Rb2PtAuO4 (Amm2) by r²SCAN => distance to the next valence band of its spin 0.00 eV
Fe4OF7 (P21) by r2SCAN+U => distance to the next valence band of its spin 0.12 eV